Simulation summary

[scalar-relativistic r2SCAN] single gas-phase pair of neutral B and Au atoms, lowest electronic state found, positive if the Au end is positive: electric dipole moment μ(r = 0.2 Å) = -0.59 D, electric dipole moment μ(r = 0.25 Å) = -0.92 D, electric dipole moment μ(r = 0.3 Å) = -1.29 D, electric dipole moment μ(r = 0.35 Å) = -1.31 D, electric dipole moment μ(r = 0.4 Å) = -1.12 D, electric dipole moment μ(r = 0.45 Å) = -0.99 D
[PBEsol ΔSCF on r2SCAN+rVV10 geometries] monoclinic HfO2(-111) hydroxylated to 2.3 bridged and 2.3 terminal OH groups/nm², O atom (bonded to H and O, and to Hf of the surface; donating an H bond to O) of intact adsorbed H2O2, coverage 0.76 per nm² (remark: not checked against measurements; less sure, as electrons probably drifted into a level that the hole pulls down): O 1s core-electron binding energy shift (ΔCEBE) from the O with bonded neighbours H and O in H2O2 vapour = -2.24 eV
[r2SCAN+rVV10] free-standing (001) slab of polar orthorhombic (Pca21) ZrO2 with 6 cation layers, polar axis c, with 1 × (O replaced by N on the positive face and H⁺ added on the negative face) per 27 Å² cell (remark: not checked against measurements; rough, as the bare film leaves this phase): energy change ΔE on adding charges to the faces of the bare film by uptake of NH3 and loss of H2O (per pair, negative when favoured) = 2.193 eV
[r2SCAN-D4//ωB97X-D3(BJ)] the gas-phase ion-pair formation e⁻ + Mo(MeCp)(CO)2 → Mo(MeCp)(CO)⁻ + CO⁺ + e⁻ (remark: not checked against measurements; a ground state's spin is unsure): 0 K thermochemical threshold energy = 15.34 eV